Formula  Space group  System  Theory  Remark  Result  expt.
Ti<sub>4</sub>V<sub>3</sub>MoN<sub>4</sub>  Pmm2, No. 25  S<sub>N</sub> (site 2 of 4), with 25% sulfur  PBE  -  average DOS within approximately ±0.4 eV of the Fermi level 0.805 states/eV per atom  -
TiB  Pnma  Hf substituting for Ti, 1 in 16  LDA  -  average DOS within approximately ±0.4 eV of the Fermi level 0.547 states/eV per atom  -
FeCoB  Fmmm, No. 69  -  PBE  -  average DOS within approximately ±0.2 eV of the Fermi level 0.769 states/eV per atom; spin polarization near E<sub>F</sub> -24.25 %; largest local magnetic moment (spin contribution) 1.930 μ_B  -
ordered CoGe<sub>0.25</sub>Si<sub>0.75</sub>  R3, No. 146  neutral Ge<sub>Co</sub> (next to 6 Co, 1 Ge and 6 Si), 32-atom cell, chemical potentials of the pure elements  PBE  doubtful: it includes the strain energy of another functional's geometry  energy of formation 4.6 eV  -
MgZn3Ge2Si2N8  P1  -  LDA  -  E<sub>f</sub> -0.9 eV per atom  -
SrMgSe<sub>2</sub>  P4/mmm, No. 123  -  PBEsol  -  density 4.357 g cm⁻³; average nearest-neighbor distance 2.952 angstrom; average distance between Mg and its 6 nearest neighbours 2.952 angstrom; average distance between Sr and its 6 nearest neighbours 2.952 angstrom  -
LiCuClBr(11-20) surface  P3m1, No. 156  slab thickness = 3.9 Å  PBEsol  -  specific surface energy 0.1 J/m^2  -
ordered Ge<sub>0.5</sub>Sn<sub>0.5</sub>O<sub>2</sub>  C2, No. 5  -  PBEsol  -  V/N 19 Å³/atom  -
Pb3SSeTe (11-20) surface  #156  4.4 Å film  PBEsol  -  EA 3.4 eV  -
MnP-type PdGe  Pnma  (100) surface, 11.7 Å film  PBE  -  average DOS within approximately ±0.2 eV of the Fermi level 0.432 states/eV per atom  -
Hf<sub>2</sub>TiZrO<sub>8</sub>  Amm2, No. 38  -  PET-MAD-S 1.6 (machine-learned potential)  doubtful: the cell and its end members may not have kept one structure  alloy formation enthalpy from the Amm2 parent compounds Hf<sub>3</sub>ZrO<sub>8</sub> and Ti<sub>3</sub>ZrO<sub>8</sub> 24.37 meV atom⁻¹  -
half-Heusler TiNiSi(110) surface  -  slab thickness = 5.9 Å  PET-OMat-S (machine-learned potential)  -  specific surface energy 2.3 J/m^2  -
Cs2Al2S3O  R-3m  -  PBE  doubtful  hole eff. mass (directional harmonic avg.) 0.903 m_e  -
TaSi<sub>5</sub>C<sub>6</sub>  P3m1, No. 156  -  PBE  -  average DOS within approximately ±0.4 eV of the Fermi level 0.179 states/eV per atom  -
HfO<sub>2</sub> (hafnium dioxide)  Pbca, No. 61  P<sub>O</sub> (4-fold site), sublattice concentration 1/32  r2SCAN  doubtful  energy of substitution 9.5 eV  -
hexagonal CdH<sub>2</sub>O<sub>2</sub>  -  nanosheet, thickness of 2 layers  r2SCAN+rVV10  -  valence band maximum below the vacuum level 4.6 eV  -
ThGeO4  I41/amd  -  r2SCAN  -  lattice parameter along the a axis 7.259 angstrom; c-axis lattice parameter 6.555 angstrom; density 7.090 g cm⁻³; average nearest-neighbor distance 1.857 angstrom; average distance between Ge and its 4 nearest neighbours 1.757 angstrom  a = 7.238, c = 6.53 Å (zircon (β), hydrothermally prepared), density = 7.08 g/cm³ (zircon (β), directly measured density)
NaMo3Se3  P63/m  (0001) surface, 8.9 Å film  PBE  -  EA 4.4 eV  -
IrPtSi<sub>2</sub>(010) surface  P2<sub>1</sub>/m, No. 11  slab thickness = 7.1 Å  PBEsol  -  workfunction 4.9 eV  -
ordered PtGe<sub>0.5</sub>Si<sub>0.5</sub>(010) surface  P2<sub>1</sub>/m, No. 11  slab thickness = 3.7 Å  RPBE  -  average DOS within approximately ±0.2 eV of the Fermi level 0.629 states/eV per atom  -
Mn3Pt  P63/mmc  (0001) surface, 4.0 Å film  revPBE  doubtful  workfunction 4.9 eV  -
CoFe(10-10) surface  R-3m, No. 166  slab thickness = 3.6 Å  PBE  -  workfunction 4.2 eV  -
PdAu  R-3m  under +0.8% of biaxial strain in the (0001) plane ({111} on the underlying cubic axes)  LDA  -  average DOS within approximately ±0.4 eV of the Fermi level 0.641 states/eV per atom  -
CdHgS2  Pmn21  (110) surface, 14.6 Å film  r2SCAN  -  average nearest-neighbor distance 2.497 angstrom; film thickness (nucleus to nucleus) 12.58 angstrom; minimum distance between any two atoms 2.414 angstrom  -